{"compound": "Lu5Cr2B2C5", "space_group": "Cmmm", "method": "DFT-PBE", "lattice constant a [Å]": 7.846, "lattice constant b [Å]": 14.52, "lattice constant c [Å]": 3.344}
{"compound": "beta-AgI", "space_group": "P63mc", "method": "DFT-PBEsol", "lattice constant a [Å]": 4.560, "lattice constant c [Å]": 7.452, "density [g/cm³]": 5.810, "mean distance to the nearest neighbour [Å]": 2.792, "experiment": "a = 4.592, c = 7.512 Å (β, wurtzite, 300 K), density 5.683 g/cm³ (α, hexagonal, 293 K)"}
{"compound": "TiPdSi2", "space_group": "P21/m", "system": "-1.2% biaxial strain in the (100) plane", "method": "DFT-PBEsol", "lattice constant a [Å]": 4.942, "lattice constant b [Å]": 3.480, "lattice constant c [Å]": 6.778, "density [g/cm³]": 6.011, "mean distance to the nearest neighbour [Å]": 2.420, "shortest distance from Pd to its first shell of neighbours [Å]": 2.402}
{"compound": "CuBiCl4", "space_group": "#12", "method": "PBE+D3(BJ)", "lattice constant a [Å]": 11.91, "lattice constant b [Å]": 3.826, "lattice constant c [Å]": 6.697, "density [g/cm³]": 4.540, "mean distance to the nearest neighbour [Å]": 2.622, "β of the conventional cell [°]": 96.72}
{"compound": "TiSnS4", "space_group": "#10", "system": "at 4 GPa", "method": "PBE+D3(BJ)", "lattice constant a [Å]": 5.290, "lattice constant b [Å]": 3.472, "lattice constant c [Å]": 6.155, "density [g/cm³]": 4.332, "mean distance to the nearest neighbour [Å]": 2.443, "mean distance from the S site to its 3 nearest neighbours [Å]": 2.483}
{"compound": "HfTiN2O", "space_group": "Cm", "method": "DFT-PBEsol", "lattice constant a [Å]": 13.21, "lattice constant b [Å]": 3.145, "lattice constant c [Å]": 7.846, "density [g/cm³]": 8.397, "mean distance to the nearest neighbour [Å]": 2.024, "β of the conventional cell [°]": 100.1}
{"compound": "Mn3Ni3SbP2", "space_group": "#174", "method": "DFT-PBE", "lattice constant a [Å]": 6.124, "lattice constant c [Å]": 3.530, "density [g/cm³]": 7.598, "mean distance to the nearest neighbour [Å]": 2.352}
{"compound": "YReOs2Si2", "space_group": "#65", "system": "at 6 GPa", "method": "DFT-PBE", "lattice constant a [Å]": 5.515, "lattice constant b [Å]": 9.168, "lattice constant c [Å]": 3.817, "density [g/cm³]": 12.25, "mean distance to the nearest neighbour [Å]": 2.552, "shortest distance from Os to its first shell of neighbours [Å]": 2.458}
{"compound": "zincblende ZnS", "method": "DFT-PBE", "lattice constant a [Å]": 5.445, "density [g/cm³]": 4.009, "mean distance to the nearest neighbour [Å]": 2.358, "shortest distance from S to its first shell of neighbours [Å]": 2.358, "longest distance from S to its first shell of neighbours [Å]": 2.358, "experiment": "a = 5.4 Å (sphalerite 3C, cubic cell), density 4 g/cm³ (sphalerite, natural, 1.18 wt% Fe)"}
{"compound": "GaB3N2As2", "space_group": "#25", "method": "rev-vdW-DF2", "lattice constant a [Å]": 3.172, "lattice constant b [Å]": 6.385, "lattice constant c [Å]": 5.514, "density [g/cm³]": 4.164, "mean distance to the nearest neighbour [Å]": 1.639, "shortest distance from Ga to its first shell of neighbours [Å]": 1.811}
{"compound": "Bi3SbTe6", "space_group": "#160", "method": "PBE+D3(BJ)", "lattice constant a [Å]": 4.358, "lattice constant c [Å]": 60.32, "density [g/cm³]": 7.601, "mean distance to the nearest neighbour [Å]": 3.084, "shortest distance from Bi to its first shell of neighbours [Å]": 3.065, "longest distance from Bi to its first shell of neighbours [Å]": 3.239}
{"compound": "TiW3C2N2", "space_group": "#156", "system": "+0.8% uniaxial strain along [1-100]", "method": "DFT-PBEsol", "lattice constant a [Å]": 2.898, "lattice constant c [Å]": 11.21, "density [g/cm³]": 13.35, "mean distance to the nearest neighbour [Å]": 2.157, "shortest distance from W to its first shell of neighbours [Å]": 2.132, "longest distance from W to its first shell of neighbours [Å]": 2.217}
{"compound": "Ta2N2PCl", "space_group": "#7", "system": "+2% biaxial strain in the (010) plane", "method": "DFT-PBE", "lattice constant a [Å]": 6.131, "lattice constant b [Å]": 5.276, "lattice constant c [Å]": 5.675, "density [g/cm³]": 8.444, "mean distance to the nearest neighbour [Å]": 2.231, "shortest distance from P to its first shell of neighbours [Å]": 2.543}
{"compound": "YSc4InN6", "space_group": "#38", "system": "+2.4% biaxial strain in the (001) plane", "method": "DFT-r2SCAN", "lattice constant a [Å]": 4.727, "lattice constant b [Å]": 11.60, "lattice constant c [Å]": 6.381, "density [g/cm³]": 4.439, "mean distance to the nearest neighbour [Å]": 2.146, "shortest distance from In to its first shell of neighbours [Å]": 2.221}
{"compound": "MgZnO2", "space_group": "#42", "method": "DFT-PBEsol", "lattice constant a [Å]": 6.449, "lattice constant b [Å]": 12.88, "lattice constant c [Å]": 9.139, "density [g/cm³]": 4.260, "mean distance to the nearest neighbour [Å]": 1.971, "shortest distance from Zn to another atom [Å]": 1.976}
{"compound": "WMoSe2Te2", "space_group": "#11", "method": "PBE+D3(BJ)", "lattice constant a [Å]": 6.093, "lattice constant b [Å]": 3.363, "lattice constant c [Å]": 13.46, "density [g/cm³]": 8.403, "mean distance to the nearest neighbour [Å]": 2.622, "β of the conventional cell [°]": 96.81}